Calculations on MgNi2Cu3 [No. 191] with r2SCAN meta-GGA yield a plasma energy of 4.88 eV, a Fermi velocity vF (rms) of 5.25 ×10⁵ m/s, a ρ0λ product of 11.5 ×10⁻¹⁶ Ω m², a ħω_p,min of 4.46 eV, a ħω_p (max) of 5.08 eV and a ρ × λ (best axis) of 10.7 ×10⁻¹⁶ Ω m².
With r2SCAN meta-GGA, we obtain for Ca3Au3Ge [No. 12] a plasma energy of 3.18 eV, a Fermi velocity vF (rms) of 4.70 ×10⁵ m/s, a ρ0λ product of 24.5 ×10⁻¹⁶ Ω m², a ħω_p,min of 1.83 eV, a ħω_p (max) of 3.84 eV and a ρ × λ (best axis) of 16.2 ×10⁻¹⁶ Ω m².
With r2SCAN meta-GGA, we obtain for Sc5Ni2Sn [No. 140] a plasma energy of 2.05 eV, a Fermi velocity vF (rms) of 1.79 ×10⁵ m/s, a ρ0λ product of 22.7 ×10⁻¹⁶ Ω m², a ħω_p,min of 1.86 eV, a ħω_p (max) of 2.38 eV and a ρ × λ (best axis) of 17.4 ×10⁻¹⁶ Ω m².
Calculations on ScNi3Cu2 [No. 191] with r2SCAN meta-GGA yield a plasma energy of 4.16 eV, a Fermi velocity vF (rms) of 3.43 ×10⁵ m/s, a ρ0λ product of 10.4 ×10⁻¹⁶ Ω m², a ħω_p,min of 3.83 eV, a ħω_p (max) of 4.75 eV and a ρ × λ (best axis) of 8.77 ×10⁻¹⁶ Ω m².
Calculations on Hf2Pd3Cu3 [No. 155] with r2SCAN meta-GGA yield a plasma energy of 3.78 eV, a Fermi velocity vF (rms) of 4.22 ×10⁵ m/s, a ρ0λ product of 16.2 ×10⁻¹⁶ Ω m², a ħω_p,min of 3.62 eV, a ħω_p (max) of 3.86 eV and a ρ × λ (best axis) of 16.1 ×10⁻¹⁶ Ω m².
Calculations on Y3In2Al4 [No. 12] with r2SCAN meta-GGA yield a plasma energy of 3.67 eV, a Fermi velocity vF (rms) of 5.57 ×10⁵ m/s, a ρ0λ product of 22.4 ×10⁻¹⁶ Ω m², a ħω_p,min of 3.33 eV, a ħω_p (max) of 4.07 eV and a ρ × λ (best axis) of 19.1 ×10⁻¹⁶ Ω m².
With r2SCAN meta-GGA, we obtain for Ni5Cu2Ga2 [C2/m] a plasma energy of 4.39 eV, a Fermi velocity vF (rms) of 3.62 ×10⁵ m/s, a ρ0λ product of 10.1 ×10⁻¹⁶ Ω m², a ħω_p,min of 3.69 eV, a ħω_p (max) of 4.92 eV and a ρ × λ (best axis) of 8.84 ×10⁻¹⁶ Ω m².
With r2SCAN meta-GGA, we obtain for NbRuGa [No. 194] a plasma energy of 5.62 eV, a Fermi velocity vF (rms) of 5.95 ×10⁵ m/s, a ρ0λ product of 9.51 ×10⁻¹⁶ Ω m², a ħω_p,min of 5.19 eV, a ħω_p (max) of 6.39 eV and a ρ × λ (best axis) of 7.86 ×10⁻¹⁶ Ω m².